| Crystal | Symmetry | Functional | γ_surf [J/m2] |
|---|---|---|---|
| BaCaSi (101) | Pnma, No. 62 | r²SCAN+rVV10 | 0.68 |